Calculated properties

Ir3Co (space group Pm-3m); DFT (r2SCAN); Wulff-shape surface energy Σγ_hkl A_hkl/ΣA_hkl: 2.48 J/m^2; flatness of the Wulff polyhedron: 1; elongation of the equilibrium crystal shape: 1; sphericity of the equilibrium crystal shape: 0.93; nanoparticle formation energy (size 5 nm): 0.314 eV/atom
CaKF3(1 0 0) (space group Pnma); DFT (r2SCAN); surface energy: 0.6 J/m^2
Au2Os2Hf3(0 0 1) (space group P4/mmm); DFT (r2SCAN); H adsorption energy (r2SCAN): -0.06 eV
Cr4Fe2O15 (space group C2); r2SCAN+U+rVV10; bulk modulus: 27 GPa